When a Si atom (bonded to 3 Si at 2.35 to 2.49 Å; 2.0 Å from the defect's centre; 7.8 Å into the Si from the interface) at a Si vacancy (charge 0; 8.8 Å into the Si from the interface) in a stack of SiO2/Si(001) (model 3) is calculated with PBEsol ΔSCF on HSE06 geometries (remark: atoms' shifts narrowly missed their lab check; one small model of the interface; the frozen core made Si's shifts 12% too large in test molecules; not converged with the cell's size), the Si 2p binding energy shift with respect to the same atom without the defect is -0.04 eV and the initial-state part of the defect-induced Si 2p BE shift (same atom, with vs. without the defect) is 0.38 eV.
When a Si atom (bonded to 1 N at 1.78 Å and 3 C at 1.87 to 1.91 Å; 2.2 Å into the 4H-SiC from the interface) in a stack of nitrided SiO2 on 4H-SiC(11-20) is calculated with r²SCAN ΔSCF on HSE06 geometries (remark: atoms' shifts narrowly missed their lab check; one small model of the interface; the frozen core made Si's shifts 12% too large in test molecules), the ΔBE(Si 2p) vs. the 4H-SiC interior mean is 0.42 eV.
We ran HSE06 ΔSCF on r²SCAN geometries on the Al–As complex (AlSi–AsSi) in Si-I (charge 0, atom: Si with 3 Si at 2.34 to 2.35 Å and 1 Al at 2.41 Å, 2.4 Å from the defect) (remark: such values missed their lab check; one k-point can split like atoms by about 0.3 eV; the frozen core may make Si's shifts 10 to 20% too large) and found that its ΔEB(Si 2p) relative to the perfect crystal is -0.54 eV.
When a Si atom (bonded to 1 H at 1.48 Å, 1 O at 1.65 Å and 2 Si at 2.32 Å; 0.7 Å into the Si from the interface) in a stack of (001)Si/HfSiO4 structure is calculated with PBEsol ΔSCF on HSE06 geometries (remark: atoms' shifts narrowly missed their lab check; one small model of the interface; the frozen core made Si's shifts 12% too large in test molecules), the Si 2p core-electron binding energy shift (ΔCEBE), with the average inside the silicon set to zero is 0.73 eV, the initial-state ΔBE(Si 2p) vs. mean line in the Si interior is 0.16 eV and the Si 2p final-state shift vs. the mean BE inside the Si layer is 0.57 eV.